Computed values

An O atom (bonded to 3 In; 3.69 Å from the defect) at interstitial H (charge -1; as a hydroxyl; nearest metals Zn at 2.6 Å, In at 2.7 Å, Ga at 2.8 Å, In at 2.9 Å and In at 2.9 Å) in amorphous multicomponent oxide with In, Ga and Zn cations in a mole ratio of 5:1:6 was studied in LAK on r²SCAN geometries (remark: such values missed their lab check; a learned potential made the glass; it may ionize in a larger cell; metals trap two of the electrons, and in HSE06 such forms are almost never as stable as charge +1), where its ¹⁷O quadrupolar coupling constant C_Q equals 4.50 MHz.
Within r²SCAN+rVV10, polar orthorhombic HfO2 (Pca2₁) with N on 3.12% of anion sites, charge-compensated by vacancies on 1.56% of O sites ((111) film at +2% biaxial strain, Hf32O61N2 cell, uniform polarization reversal with oxygen crossing the cation planes, through Pbcm) is found to have a mean anion travel with respect to the cation sublattice of 0.747 Å and a mean effective charge of an anion over its switching displacement of -2.04 e.
A Zn atom (bonded to 4 O; 2.56 Å from the defect) at an O vacancy (charge +2; the missing O was bonded to 1 Ga and 2 Zn; nearest metals Zn at 1.9 Å, Ga at 2.2 Å, Zn at 2.6 Å, Ga at 3.2 Å and Ga at 3.9 Å) in a-GaZnO (Ga:Zn = 1:2) was studied in DFT (r2SCAN) (remark: such values missed their lab check; a learned potential made the glass; includes a lasting rearrangement of the glass), where its electric quadrupole interaction constant C_Q(⁶⁷Zn) equals -28.9 MHz and its ηQ equals 0.80.
a free-standing (-111) slab of monoclinic (P21/c) Hf0.5Zr0.5O2 with 6 cation layers (Hf and Zr in alternate planes, with 2 H2O taken up on each face, doped with 1 Ge for Hf per 44 Å² cell, dopants in the middle layers) was studied in one-shot HSE06 on r²SCAN+rVV10 orbitals and geometries (remark: not checked against measurements; sensitive to the arrangement of H; the k-mesh can miss a band edge), where its ionization potential, face with the higher vacuum level before doping equals 7.29 eV, its IP at the lower-vacuum-level face (pre-doping) equals 7.23 eV, its electron affinity at the face with the higher vacuum level before doping equals 2.10 eV, its EA of the face with the lower vacuum level before doping equals 2.05 eV and its computed band gap Eg (counting any surface states) equals 5.2 eV.
Ti(N(CH3)2)2Cl2 adsorbed on Si-terminated C54-TiSi2(111) precovered with 7.3 CH3 per nm² (1.36 nm² cell) was studied in rev-vdW-DF2 (remark: the surface itself rearranges; the layer rearranges into a lower form than its reference; an adsorbed state may be short-lived; the layer has a lower arrangement that the search missed; may include a further rebuilding of the surface), where its Bader charge on the adsorbate (net) equals -0.01 e, its ΔΦ (after minus before adsorption) equals -0.12 eV and its highest harmonic vibrational frequency of the adsorbate equals 3027 1/cm.
The reaction Si-CH3 + H2S → Si-SH + CH4 of one molecule with one Si-CH3 bond in porous organosilica glass (SiCOH) with Me/Si = 2/3 (simulation cell: Si27C18O45H54) (at one 1.84 Å bond picked for a low transition state, with the attacked Si bonded to 3 O and 1 C, and the leaving C to 3 H and 1 Si at angles of 111°, 111° and 112° to the bond) was studied in r²SCAN+rVV10 (remark: this method missed its lab check on reaction energies; the glass is a bond-switching model), where its Gibbs free energy of reaction at 25 °C with the byproduct released to the gas phase and each gas at 1 bar equals -0.53 eV, its Gibbs free energy of reaction at 400 °C with the byproduct released to the gas phase and each gas at 1 bar equals -0.46 eV and its Gibbs free energy of reaction at 900 °C with the byproduct released to the gas phase and each gas at 1 bar equals -0.36 eV.
The O_{i}–Si_{Y} center in C-type Y2O3 (charge -1, C1 symmetry, local vibrational mode: the highest of 5 found about its light atoms, mainly a stretch of Si-O) was studied in RPBE at r²SCAN's lattice (remark: its lab check passed, but had no case like this), where its ν_harm equals 905 1/cm.
SiCl4 adsorbed on the silicon-terminated (112) face of tetragonal MoSi2 already covered with 19.4 molybdenum atoms per square nanometer (1.24 nm² cell) was studied in r²SCAN+rVV10//rev-vdW-DF2 (remark: the same calculation in rev-vdW-DF2 missed its lab check on clean surfaces; an adsorbed state may be short-lived; it may split as it lands), where its adsorption energy (negative values indicate binding) equals -1.15 eV.
ZrO2 (polar orthorhombic, No. 29) doped with Ga and V on 3.12% and 3.12% of the cation sites respectively (stress-free, one quasi-random Zr30GaVO64 cell, uniform polarization reversal with oxygen crossing the cation planes, through Pbcm) was studied in DFT (r2SCAN) (remark: not checked against measurements), where its polarization reversal barrier equals 141.1 meV per formula unit, its energy difference between the reversed and initial states at fixed dopant positions equals -0.9 meV per formula unit and its half of the polarisation reversal 2P_s along the c-axis equals 76.3 μC/cm².
The reaction Ge-O + HBr → Ge-Br + H-O of one molecule with one Ge-O bond in a-GeO2 (at one 1.74 Å bond picked for a low transition state, with the attacked Ge bonded to 4 O, and the leaving O to 2 Ge at an angle of 131° to the bond) was studied in r²SCAN on r²SCAN+rVV10 geometries (remark: barely checked against measurements; a learned potential made the glass; probably about 0.2 eV too low, to judge by coupled cluster on molecules; the attacked bond doesn't fully break; a higher saddle may lie on the way), where its reaction barrier measured from the free molecule and the empty glass equals 0.25 eV and its ΔE‡ relative to the molecule's lowest minimum beside the bond equals 0.15 eV.
Within hybrid DFT (HSE06), the Zn_{Ga}–Si_{As} center in cubic GaAs (charge -1, spin 1/2, about C3v symmetry, nucleus: As with 1 Zn at 2.43 Å and 3 Ga at 2.43 to 2.44 Å, 4.02 Å from the atom with the most spin, mean of 3 alike) (remark: the isotropic part lacks core polarization; in a test radical the isotropic part was over 25% off the all-electron value) is found to have a ⁷⁵As isotropic hyperfine coupling constant a_iso of 25.3 MHz and a ⁷⁵As dipolar hyperfine coupling A_dip (A∥ = A_iso + 2A_dip) of 13.2 MHz.
Within rev-vdW-DF2, gaseous AlC8H23Si2, the monomer of Al3(CH2SiMe3)6H3 (CH2SiMe3 has SMILES C[Si](C)(C)[CH2-]) (from the crystal with space group P21/c, 4 formula units per primitive cell, an ordered model of a disordered crystal) is found to have a μ of 0.84 D.
The reaction OH* → O* + H* (ligand's decomposition on a metal; following H2O → OH* + H) on bare Al(111) (1.10 nm² cell) was studied in transition-state theory on rev-vdW-DF2//r²SCAN+rVV10 (remark: not checked against measurements), where its decadic logarithm of the kinetic constant for passing over the barrier, k in s⁻¹, at 100 °C equals 4.6, its decadic logarithm of the kinetic constant for passing over the barrier, k in s⁻¹, at 200 °C equals 6.4, its decadic logarithm of the kinetic constant for passing over the barrier, k in s⁻¹, at 300 °C equals 7.5 and its decadic logarithm of the kinetic constant for passing over the barrier, k in s⁻¹, at 400 °C equals 8.4.
the reaction Ru(EtCp)(dmpd)* → Ru(EtCp)* + dmpd* on Ru(10-15) precovered with 11.8 H per nm² (1.69 nm² cell, dmpd: 2,4-dimethylpentadienyl) was studied in rev-vdW-DF2 (remark: this method missed its lab check on clean surfaces' barriers; the clean surface was searched harder than the layer), where its transition-state energy relative to that on the clean surface, both referenced to the gas phase equals 1.56 eV.
The Zr_{Si}–C_{O} center in α-quartz SiO2 [P3221] (charge +1, spin 1/2, about C1 symmetry, nucleus: O with 1 C at 1.35 Å and 1 Si at 1.65 Å, 1.35 Å from the atom with the most spin) was studied in hybrid DFT (HSE06) (remark: a lower, rearranged state exists), where its smallest-magnitude principal value of the ¹⁷O hyperfine tensor equals 6.51 MHz, its ¹⁷O principal hyperfine coupling constant (middle by magnitude) equals 8.75 MHz, its ¹⁷O A-tensor eigenvalue of largest magnitude equals -62.1 MHz and its core spin-polarisation contribution to A_iso(¹⁷O) equals 18.2 MHz.
A C atom (in C2H5O; bonded to 3 H and C) of reacted Si(OEt)4 (split into C6H15FO3Si (with F from the slab, with no bond to the surface) and C2H5O (on Si)) on silicon (100) surface in the 2×1 reconstruction with one fluorine atom bonded to each dimer atom (coverage 0.85 per nm²) was studied in r²SCAN on r²SCAN+rVV10 geometries (remark: other products may be lower), where its C Bader charge (ground state) equals 0.13 e, its Q_Bader of C (final state, incl. core-hole charge) equals -1.08 e and its adsorbate's uptake of Bader electrons in response to core ionisation (overstates the charge transfer) equals 0.11.
the gas-phase dissociative ionization e⁻ + Ru(MeCp)(NH2) → Ru(NH2) + MeCp⁺ + 2 e⁻ was studied in CCSD(T)//ωB97X-D3(BJ) (remark: not checked against measurements; some of this molecule's thresholds have a large triples correction; a ground state's spin is unsure), where its 0 K thermochemical limit for the reaction equals 13.00 eV.
Within r²SCAN+rVV10//rev-vdW-DF2, the surface reaction SiH2Cl2* → SiH2Cl* + Cl* over NiSi(111) (Ni/Si termination) at an iPr-amd coverage of 1.3 per nm² (1.54 nm² cell, iPr-amd: N,N'-diisopropylacetamidinate) (remark: the same calculation in rev-vdW-DF2 missed its lab check on clean surfaces' barriers; the clean surface's cell may differ in width; the clean surface's value is doubtful; it binds differently on the clean surface) is found to have a transition-state energy relative to that on the clean surface, both referenced to the gas phase of 0.13 eV.
Within r²SCAN ΔSCF, the S_{C}–S_{C} center in diamond (C) (charge -2, atom: C with 2 C at 1.44 to 1.47 Å and 2 S at 1.67 to 1.94 Å, 1.5 Å from the defect) (remark: such values missed their lab check; one k-point can split like atoms by about 0.3 eV) is found to have a C 1s core-level shift relative to the perfect crystal of -4.45 eV, an initial-state term of ΔEB(C 1s) (defective minus perfect crystal) of -3.94 eV and a final-state relaxation contribution to the C 1s BE shift from the perfect-lattice value of -0.51 eV.
Si-Ge bond oxidation by H2O2 + HCl in water (SiGe, cluster model SiH2(OH)-GeH3) (3 further explicit waters, etchant at 1 mol/L, its parts already together, multistep oxidation) was studied in ωB97M-V/SMD//B3LYP-D4 (remark: this method missed its lab check), where its electronic energy of the reactant complex relative to the isolated reactants equals -36.0 kJ/mol, its electronic energy of the first saddle point (Si–O bond making with 2 H transfers) relative to the separated-reactant asymptote equals 8.6 kJ/mol, its electronic energy of the intermediate (IM, adduct) relative to the separated-reactant asymptote equals -12.9 kJ/mol, its electronic energy of the second transition state relative to the separated reactants (Ge-O forms, Si-Ge breaks, O-O breaks and 2 H transfers) equals 34.9 kJ/mol and its electronic energy change from the isolated reactants to the product complex equals -514.8 kJ/mol.
Within LAK on r²SCAN geometries, a Ga atom (bonded to 4 O; 4.00 Å from the defect) at an O vacancy holding two H (charge 0; as two H on metals; the missing O was bonded to 2 In and 2 Zn; nearest metals Zn at 1.8 Å, In at 2.2 Å, In at 2.4 Å, Zn at 2.6 Å and Ga at 3.3 Å) in amorphous multicomponent oxide with In, Ga and Zn cations in a mole ratio of 1:1:2 (remark: such values missed their lab check; a learned potential made the glass) is found to have a ⁷¹Ga QCC (C_Q) of 15.4 MHz.
A Zn atom (bonded to 4 O at 1.90 to 2.03 Å) in amorphous In-Ga-Zn oxide (In:Ga:Zn = 1:2:1) (defect-free, quenched sample 8) was studied in LAK on r²SCAN geometries (remark: such values missed their lab check; a learned potential made the glass), where its electric quadrupole interaction constant C_Q(⁶⁷Zn) equals 29.9 MHz.
a bilayer of GaSe-type GaInS2 (S-In-Ga-S from the bottom) on PtSe2 midway between AbC AccA and AbC BaaB stacking (sites lettered from the bottom, anions in capitals, strained to a common lattice) was studied in DFT (LDA) (remark: not checked against measurements), where its energy relative to AbC AccA stacking equals 22.02 meV per unit cell, its interlayer distance between facing atomic planes equals 2.960 Å and its Δφ (electrostatic potential in vacuum, above minus below) equals 401.2 mV.
the acid dissociation [Bi(C6H5O2)(H2O)7]²⁺ ⇌ [Bi(C6H4O2)(H2O)3]⁺ + 4 H2O + H⁺ in water (ligand, in any protonation state: catecholate) was studied in r²SCAN-D4/SMD//B3LYP-D4 with 12 explicit outer waters (remark: the same calculation in ωB97M-V/SMD missed its lab check; the method's mean absolute error on like measurements is 2.6 log units), where its dissociation constant (pKa, 25 °C) equals -4.6.